| Formula | Space group | System | Theory | Remark | Result |
|---|---|---|---|---|---|
| α-alumina | R-3c, no. 167 | substitutional Ga on the Al site paired with an O monovacancy, charge -1, spin 1/2, about C1 symmetry, nucleus: Al with 5 O at 1.87 to 2.02 Å, 2.59 Å from the atom with the most spin | r2SCAN on HSE06 geometries | the isotropic part lacks core polarization | a_iso(²⁷Al) 629 MHz; axial part b of the aluminum-27 hyperfine interaction (A∥ = A_iso + 2b) 24.5 MHz |
| Si(001)-2×1 with adsorbed H on all spectator sites | - | band of the wag of GeH2 bonded to two Ge (mixed with the bend of SiH bonded to Ge and two Si; one mode per cell) at the reacting site after the step Ge2H6(g) → Ge2H5* + H* (at the two atoms of one dimer (bare Si and bare Ge)), in-plane cell area of 2.4 nm² | DFT-PBEsol | not checked against measurements; the product may have lower forms; rough, from few k-points | absolute IR intensity A per cell (E ∥ surface, both directions summed) 370 km/mol |